Simulation summary

tetragonal Sc2WAl3 (P4/mmm)
functional: r2SCAN
remark: the magnetic order is undecided
maximum on-site magnetic moment: 0.18 μB
saturation magnetisation μ_0M_s: 0.03 T
modulus of the electron spin polarization P(EF): 13 %
energy advantage of parallel spin alignment over the best alternative arrangement: 0.0 meV per magnetic atom